With r²SCAN, we obtain for V₃Ir₂Pt (P4/mmm, tetragonal) an E_f of -0.58 eV per atom.

With PBEsol, we obtain for TaOBr₃ (P2₁/m, monoclinic) a high-frequency dielectric constant of 3.63, a minimum optical phonon frequency at q = 0 of 12 cm-1, a highest phonon frequency at Γ with the non-analytical term correction of 755 cm-1 and an average polar-mode frequency ⟨ω⟩ of 70 cm-1.

With r2SCAN+rVV10, we obtain for HgCdZn (I4mm, tetragonal) a density of 10.56 g/cm³, an energy above the lowest-energy combination of other phases of 75 meV atom⁻¹, a cohesive energy per atom of 1.18 eV per atom and a total DOS at the Fermi energy of 0.26 per eV per atom.

Calculations on AgBeAuSiTe4 (I-4) (temperature: 300, mass of: Au, mass: 107.9) with Boltzmann equation in r2SCAN, with Au's mass set to 107.9 yield a r2SCAN Boltzmann-transport lattice thermal conductivity κ_lat at 300 K, averaged over x, y and z, with the mass of one element artificially changed of 0.66 W/m-K, a phonon thermal conductivity κph in the highest-κ direction at 300 K, from the Boltzmann equation with r2SCAN and a modified mass for one element of 0.73 W/m-K, a κ_lat along the lowest-conductivity axis (T = 300 K, BTE, r²SCAN, mass of one atomic species changed) of 0.54 W/m-K, a ratio of κph along the most conductive direction to that along the least conductive at 300 K with one element assigned a different mass (Boltzmann transport, r²SCAN meta-GGA) of 1.34, a mean phonon thermal conductivity of the isotopically pure crystal at 300 K from the Boltzmann transport equation in r2SCAN, with the mass of one element altered of 0.67 W/m-K and a mean relative phonon linewidth at 300 K (BTE, r2SCAN, one element's mass changed) of 6.54 %.

With r²SCAN, we obtain for Ge₂As₂S₇ (Pba2, orthorhombic) a mean atomic volume of 34.5 Å³ per atom.

Calculations on LiMg3PtAg3 (R-3m) with r2SCAN+rVV10 yield a density of 7.54 g/cm³, an energy above the lowest-energy combination of other phases of 47 meV atom⁻¹, a cohesive energy per atom of 3.16 eV per atom and a total DOS at the Fermi energy of 0.33 per eV per atom.

With Boltzmann equation in r2SCAN, we obtain for KZn₄ScO₆ (R3̄m, rhombohedral) (temperature: 300) a Tr(κL)/3 at 300 K from DFT (r2SCAN) and the Boltzmann transport equation of 14.54 W/m-K, a lowest directional κL at 300 K (r2SCAN) of 7.94 W/m-K, a κph anisotropy (most conductive over least conductive direction) at T = 300 K in r2SCAN of 2.2, an average frequency-normalised phonon broadening at 300 K at the r2SCAN level of 1.5 % and a relative coherence contribution to the lattice thermal conductivity at 300 K (BTE, r2SCAN) of 1.89 %.

Calculations on Tl₂Ca₂O₅ (C2/m, monoclinic) with r²SCAN yield a mean atomic volume of 14.2 Å³ per atom.

Calculations on the (010) surface of Ga5P3Se3 (Pc) with r2SCAN+rVV10 yield an ionization potential of 5.79 eV.

With r2SCANh, we obtain for Cu₂BeSiTe₄ (I4̄, tetragonal) a static dielectric constant of 10.3.

Calculations on MgBeSe2 (I-42d) (temperature: 300) with Boltzmann equation in PET-MAD, on a structure that the potential relaxed and DFT didn't yield a ratio of coherences' conductivity κC to total lattice thermal conductivity at 300 K (Boltzmann equation, machine-learned force field) of 0.78 %, a fractional four-phonon scattering rate Γ4/Γ_tot of heat-carrying phonons at 300 K from the Boltzmann transport equation (BTE) using an ML interatomic potential of 7.8 %, a phonon mean free path at which the normalized cumulative κL reaches 0.5 (BTE with an MLFF, T = 300 K) of 118.5 nm, a 300 K lattice thermal conductivity (LTC) along a from the Peierls–Boltzmann equation using a machine-learned potential of 21.13 W/m-K, a b-axis lattice thermal conductivity at 300 K (machine-learned interatomic potential, phonon BTE) of 21.13 W/m-K and a lattice thermal conductivity along [001] at 300 K obtained by solving the BTE with MLIP force constants of 18.30 W/m-K.

With Boltzmann equation in PET-MAD, on a structure that the potential relaxed and DFT didn't, we obtain for KBa₄Mg₂Re₂H₁₅ (P3̄m1, trigonal) (temperature: 300) a Tr(κL)/3 at 300 K (BTE, ML interatomic potential) of 2.42 W/m-K, a largest principal value of the lattice thermal conductivity tensor at 300 K (machine learning interatomic potential, phonon BTE) of 2.71 W/m-K, a Boltzmann-transport lattice thermal conductivity κl along the poorest-conducting direction at 300 K from a machine-learned force field of 1.82 W/m-K, a MLIP-based Boltzmann-transport lattice thermal conductivity anisotropy (highest/lowest direction) at 300 K of 1.49, an average lattice thermal conductivity without isotope scattering at 300 K from the Boltzmann transport equation with a machine-learned interatomic potential of 2.48 W/m-K and an average fractional linewidth Γ/ω at T = 300 K from the phonon BTE with an ML potential of 4.55 %.